{"formula": "CsLuSn2O6", "sg": "P63/mcm", "xc": "DFT (r2SCAN)", "remark": "without LO-TO splitting", "highest phonon wavenumber at q = 0 (without LO–TO splitting) [cm-1]": 552}
{"formula": "Ba3O7Ti2", "sg": "I4/mmm", "xc": "an independent-particle absorption spectrum (r2SCAN, shifted to HSE06's gap)", "Δn(589 nm)": 0.043, "refractive index n (λ = 589 nm)": 2.26, "theoretical blueshift of the optical absorption onset from the electronic band gap [eV]": 0.09}